First-principles data

crystal	space group	system	theory	remark	electron effective mass [mₑ]
PbSiCS	R3m	-	revPBE+D3(BJ)+SOC	-	0.26
Cd2Zn2MgO5	Cm	-	DFT (PBEsol)	-	0.11
SnCdI3Br	Cm	2D sheet, 2 layers	DFT-LDA	-	0.37
InCs6As3	P21/m	-	DFT (PBE)	-	0.19
Ga3InAl2P6	Cm	-	revPBE+D3(BJ)	doubtful: the cell isn't fully relaxed	0.38
ScBiSTe2	R3m	2D sheet, 1 layer	r2SCAN+rVV10	-	0.17
WCu2S2Se2	Cmm2	2D sheet, 2 layers	optB88-vdW	-	1.33
Hg3AsSe3SI	P63mc	sheet, 3 layers	PBE+D3(BJ)	-	0.22
Pt3PdSe4S4	P-1	-	DFT (PBEsol)	-	0.59
Sn5MgO6	Pm	2D sheet, 1 layer	PBE+D3(BJ)	-	1.01
GaTlZnO4	R3m	-	PBE+D3(BJ)	-	0.13
Ta2LiNaO6	R3	-	DFT (PBE)	-	0.82
ZrHfLaNaO6	Cm	-	r2SCAN meta-GGA	-	0.98
HfZrS4	P21/m	sheet, 2 layers	vdW-DF	doubtful	0.50
Mg4SiGe3N8	P1	-	mBJ	-	0.33
Mg3CdS3Se	R3m	-	DFT (PBEsol)	-	0.21
BiSbSe2S	R3m	-	DFT-LDA	-	0.34
WHfO5	Pm	-	rSCAN	-	0.74
MoV2O8	P2	-	DFT (PBEsol)	doubtful: it relaxed to a cell whose proportions differ from the given one's by over 8%	0.91
HgSnSe2	Cm	2D sheet, 2 layers	PBE+D3	-	0.28
NbTaSc2O8	C222	-	DFT (PBEsol)	doubtful	0.48
2H-MoTe2	-	2D sheet, 2 layers	LDA (VWN)	-	0.54
SnCdS2	R3m	2D sheet, 1 layer	PBE+D3	-	0.30
WS2	P63/mmc	-	DFT-LDA	-	0.49